Simulation summary

tetragonal ScAuAg (P4/nmm, #129), (100)-oriented surface, film 8.8 angstroms in thickness by mTASK => density of states within about 0.2 eV of the Fermi level 0.446 states/eV per atom
trigonal CoAu$_{2}$CuSn$_{4}$ (P3m1, #156), (11$\bar{2}$0)-oriented surface, film 4.1 angstroms in thickness by r2SCAN+rVV10 => theoretical band gap 0.0 eV
keatite (silicon dioxide) by HSE06 => lattice constant a 7.505 Å; vs experimental value: a = 7.456, c = 8.604 Å (keatite, tetragonal)
orthorhombic WIrCo$_{2}$ (Cmcm, #63), (001)-oriented surface, film 8.3 angstroms in thickness by HSE06 (remark: doubtful) => work function 4.9 eV
monoclinic AgCu$_{8}$In$_{3}$ (Cm, #8), neutral indium-site vacancy (next to 1 Ag, 12 Cu and 3 In), 36 atoms per supercell, pure elements as reference by LDA (remark: doubtful: it includes the strain energy of another functional's geometry) => formation energy 1.4 eV
Ra2SrPo3 (P-3m1), (10-10) surface, 17.4 Å film by HSE06 (remark: doubtful: it includes the strain energy of another functional's geometry) => surface energy 0.6 J/m2
orthorhombic CoNi$_{3}$Al$_{3}$ (Imm2, #44) by PBEsol => formation energy -0.4 eV/atom
trigonal BaVRuO$_{6}$ (P312, #149), (11$\bar{2}$0)-oriented surface, film 7.7 angstroms in thickness by HSE06 (remark: not the ground state) => electron affinity 4.2 eV
monoclinic Pt$_{2}$Pd$_{4}$In (C2/m, #12) by PET-MAD-S 1.6 (machine-learned potential) => lowest optical phonon at the zone centre (negative if imaginary) 86.42 cm⁻¹
Ta3Nb2C5 (Immm), (001) surface, 15.7 Å film by BEEF-vdW => work function 4.3 eV
orthorhombic MnAl$_{2}$ (Fddd, #70), silicon replacing aluminum, Si doping level: 25% by v2-sregTM (remark: doubtful: the cells may differ in a second way, such as a distortion that only some of them made, so their differences needn't come from the stated change) => density of states within about 0.4 eV of the Fermi level 0.483 states/eV per atom, spin polarisation near the Fermi level -12.06 %, net spin moment of the cell 3.282 μB, largest spin moment on one atom 1.874 μB
monoclinic ordered SrAl$_{0.75}$In$_{0.25}$ (Pm, #6) by PET-OMat-S (machine-learned potential) => shear modulus (Hill average) 14.65 GPa, Young's modulus (Hill average) 35.67 GPa, highest zone-centre vibration of the computed cell 356.5 cm⁻¹, Poisson's ratio (Hill average) 0.217, longitudinal speed of sound in a polycrystal 3.693 km/s, transverse speed of sound in a polycrystal 2.219 km/s
orthorhombic Ca$_{8}$Mg$_{2}$In (Imm2, #44), (010)-oriented surface, film 8.8 angstroms in thickness by HSE06 => work function 2.9 eV
orthorhombic Mg$_{14}$Ge$_{5}$O$_{24}$ (Pbam, #55), neutral magnesium-site vacancy (site 6 of 6), 86 atoms/cell by MS1 => net spin moment of the cell 1.999 μB, largest spin moment on one atom 0.521 μB
cubic ScCo$_{4}$Au (F$\bar{4}$3m, #216), neutral antisite cobalt on the scandium sublattice, 24 atoms/cell by r²SCAN => mean outward shift of the defect site's first shell of neighbours -0.051 Å, largest shift of a host atom 0.060 Å
stannite Ag$_{2}$CdGeSe$_{4}$, (100)-oriented surface, film 8.8 angstroms in thickness by HSE06 => surface energy 0.5 J/m2